Computed values

tetragonal Y5CuAg4 intermetallic (P4/mmm) was studied in r2SCAN, where its energy of formation equals -0.3 eV/atom.
Within r2SCAN+rVV10 shifted to the HSE06 gap, BaMg2Cl6 (P-31m) is found to have an onset of direct absorption at 1 per μm of 7.03 eV, a calculated onset above band gap of 0.08 eV, an onset of direct absorption at 10 per μm of 7.41 eV, a direct absorption at 589 nm of 0.00 per μm and an efficiency of an ideal solar cell 0.5 μm thick by direct absorption of 0.0 %.
trigonal sodium cerium magnesium chloride NaCeMgCl6 (P-31c) was studied in r2SCAN+U, where its site moments (Ce) equals 0.99 μB.
Within r2SCAN + SOC, tetragonal Au2MnSn intermetallic (P4/mmm) is found to have a magnetic anisotropy constant of -2.36 MJ/m³, a magnetic anisotropy energy of -1.1 meV per magnetic atom and a spin magnetisation of 0.67 T.
Within r2SCAN, monoclinic ordered Rb1.5K0.5ZnSn (Pm) is found to have a mean Bader charge (Rb) of 0.70 e, a mean Bader charge (K) of 0.74 e, a mean Bader charge (Zn) of -0.27 e and a mean Bader charge (Sn) of -1.15 e.
NiV2O6 (P-1) was studied in r2SCAN+U, where its bulk modulus equals 108 GPa.
Within r2SCAN, monoclinic bismuth magnesium gallium oxide BiMgGa2O6 (C2/c) is found to have a hole mass (along b) of 3.6 m_e, a hole mass (at 3° from the normal to the ab plane) of 11 m_e and a hole mass (at 3° from a) of 16 m_e.
orthorhombic CdTlBrCl2 (Cmcm) was studied in r2SCAN+rVV10, where its mean electron mass equals 0.96 m_e.